Computed values

compound & symmetry & system & method & remark & result \\
\hline
clean α-Al$_2$O$_3$(0001) surface & - & Cl atom (bonded to Al of the surface) of reacted NbCl5 (split into Cl4Nb (on Al and O) and Cl (on Al)), areal coverage of 0.73 per square nanometer & HSE06 ΔSCF on r²SCAN+rVV10 geometries & not checked against measurements; other products may be lower & Cl 2p3/2 core-electron binding-energy shift relative to molecular NbCl$_5$ in the gas phase, Cl bound to Nb, mean over 5 atoms -2.94 eV \\
a single Mg adatom on Co(0001) & - & unreacted with the surface & RPBE & the same calculation in r2SCAN+rVV10 missed its lab check & −E$_{ads}$, relative to the free atom (positive for stable adsorption) 1.57 eV \\
a-Si$_3$N$_4$ (4.3 F nm⁻², 4.3 NH nm⁻²) & - & etch step (*N)SiF3 + CH3F(g) → *N(CH3) + SiF4(g) (CH3F breaking the last Si-N back bond; once the site has reacted with 2 HF), at the Si atom initially coordinated to three F at 1.57, 1.58 and 1.58 Å and one N at 1.67 Å, breaking the 1.67 Å bond, 1.16 nm² supercell & r²SCAN+rVV10 & one patch of a glass that a learned potential made; one site of one small amorphous model; the surface is metastable, as it has a lower form & Si-F distance at the transition state (a bond that the reaction forms) 1.75 Å; N-C distance at the transition state (a bond that the reaction forms) 2.49 Å; scissile F–C bond length in the transition structure 2.10 Å; scissile Si–N bond length in the transition structure 1.78 Å; lower limit on the imaginary-mode frequency ν$_i$ at the saddle point 424 cm^-1 \\
a-LaAlO$_3$ & - & reaction Al-O + H2S → Al-SH + H-O of one molecule with one Al-O bond, one site chosen for a low-lying TS, bond length 1.73 Å, attacked Al neighbors: 4 O, leaving O neighbors: 2 Al + 1 La, angles to the bond: 114°, 138° & r²SCAN+rVV10 & not checked against measurements; a learned potential made the glass; other bonds change too; the search is unsure in glasses with a metal; includes a lasting rearrangement of the glass & energy of the pre-reaction complex relative to the gas-phase molecule and the bare glass 1.01 eV \\
amorphous phase of In-Ga-Zn-O with 1:4:1 cation stoichiometry & - & Ga atom (bonded to 5 O; 3.78 Å from the defect) at an O vacancy holding one H (charge -1; as H on metal; the missing O was bonded to 1 In, 1 Ga and 1 Zn; nearest metals Ga at 1.7 Å, In at 2.0 Å, Zn at 2.2 Å, Ga at 3.2 Å and Ga at 3.7 Å) & LAK on r²SCAN geometries & such values missed their lab check; a learned potential made the glass; metals trap two of the electrons, and in HSE06 such forms are almost never as stable as charge +1 & C_Q(⁷¹Ga) 10.8 MHz \\
amorphous GaZnO_x (Ga/Zn = 5/1) & - & O atom (bonded to 2 Ga and 1 Zn; 4.00 Å from the defect) at interstitial H (charge -1; as H on metal; nearest metals Ga at 1.7 Å, Ga at 1.9 Å, Ga at 2.7 Å, Ga at 3.3 Å and Ga at 3.4 Å) & DFT (r2SCAN) & not checked against measurements; a learned potential made the glass; usually not the lowest form at this charge; without the cell's charged background, about 0.2 eV higher per unit of positive charge; with the core hole its sign may differ & O 1s binding energy shift without final-state effects, relative to the O average in the defect-free film 0.03 eV; change in the atom's initial-state O 1s binding energy on introducing the defect -0.02 eV \\
diffusion of the pair of substitutional Ni and a vacancy on Si sites in bulk C11b MoSi2 & - & - & DFT-PBEsol & not checked against measurements & diffusion barrier 0.44 eV \\
hexagonal TiB$_2$ & P6/mmm, hexagonal & AlB$_2$-type crystal, [2$\bar{1}$$\bar{1}$0] tensile test, cell otherwise free to relax & DFT (r2SCAN) & - & dilatation at 15% applied strain in tension 11.7 %; dilatation at 17.5% applied strain in tension 13.7 % \\
C$_{96}$H$_{54}$ model of a-C:H at 36 at% H & - & reaction C-C + HBr → C-Br + H-C of one molecule with one C-C bond, at one 1.58 Å bond picked for a low transition state, with the attacked C bonded to 4 C, and the leaving C to 1 H and 2 C at angles of 110° and 125° to the bond & r²SCAN+rVV10 & the glass is a bond-switching model; a higher saddle may lie on the way & ZPE(TS) − ZPE(free gas) − ZPE(empty glass) 0.19 eV \\
wurtzite AlN & P63mc & Si on Al's site next to Y on Al's site, charge 0, spin 1/2, about C1 symmetry, nucleus: Al with 4 N at 1.86 to 1.96 Å, 2.97 Å from the atom with the most spin & DD-PBE0 on HSE06 geometries & the isotropic part lacks core polarization & a$_{iso}$(²⁷Al) 6.92 MHz; ²⁷Al anisotropic hyperfine constant b (A∥ = a + 2b) 6.97 MHz \\
4H-SiC & - & erbium-for-silicon substitution (ErSi), 4H, site Si_k, q = +1, 2S = 2, no phonon-carrier scattering, directional avg. & PBEsol (partly with r²SCAN force constants) + T-matrix and Boltzmann transport & the same calculation in r2SCAN missed its lab check on dopants that give free carriers; the defect's scattering is probably a little low; leaves out scattering by the defect's spin or reorientation; rough, as it's largely extrapolated to long waves; rough, as its electronic state depends on the k-points; sensitive to a small gap between the defect's levels & lattice part of the thermal conductivity at 300 K with 1 × 10²¹ defects per cm³ 29.0 W m-1 K-1 \\
surface reaction HCl(a) → Cl(a) + H(a) over Si-terminated Mo$_3$Si(110) precovered by Cl at 8.9 per nm² & - & cell cross-section 1.35 nm^2 & harmonic transition-state theory on r²SCAN+rVV10//rev-vdW-DF2 & the same calculation in rev-vdW-DF2 missed its lab check on clean surfaces' barriers; the layer rearranges into a higher form than its reference, and a lower one may exist & base-10 logarithm of the forward reaction rate constant in s⁻¹ at 200 °C -1.7; base-10 logarithm of the forward reaction rate constant in s⁻¹ at 300 °C 0.5; base-10 logarithm of the forward reaction rate constant in s⁻¹ at 400 °C 2.1; log10(k$_{rev}$/s⁻¹) at 300 °C, per site at unit coverages 2.6; log10 γ (reaction probability per gas-phase collision with the surface, no blocking by the layer, 300 °C) -11.0 \\